Simulation summary

1. gaseous MoO2EtCl, name: chloro(ethyl)dioxomolybdenum: ωB97X-D3(BJ) Mo–O distance (center to ligand) 1.666 Å, Mo–C distance (center to ligand) 2.088 Å, Mo-Cl internuclear distance 2.260 Å, angle C-Mo-Cl 109 °, minimum bond angle θ(C–Mo–O) 105 °, widest angle at molybdenum between Mo–C and Mo–O bonds 106 °
2. gaseous MoOCl(NEtMe)⁻, doublet, anion of: chloro(ethylmethylamido)oxomolybdenum: ωB97X-D3(BJ) Mo-O internuclear distance 1.679 Å, Mo-Cl internuclear distance 2.363 Å, Mo-N internuclear distance 2.002 Å, angle Cl-Mo-N 115 °, angle Cl-Mo-O 121 °, angle N-Mo-O 124 °